First-principles data

Formula	Case	Functional	Remark	Result
W_Ta in Ta(110) (site depth 2.2 Å)	-	rev-vdW-DF2	this method missed its lab check on pure metals	E_sub (W replacing Ta, solid W and Ta as references) -0.15 eV; segregation energy E_seg with respect to the same type of site at a depth of 4.6 Å (negative if this site is favoured) 0.06 eV
clean (110) facet of W	methoxo(methyl)bis(methylcyclopentadienyl)hafnium adsorbed on a full inhibitor layer of acetic acid (bound by AcOH → C2H3O2* + ½ H2; 7.4 per nm²), less one molecule per cell,, lateral cell area: 1.48 nm²	optB88-vdW//r2SCAN+rVV10	not checked against measurements	adsorption energy of the intact molecule, negative when bound -0.73 eV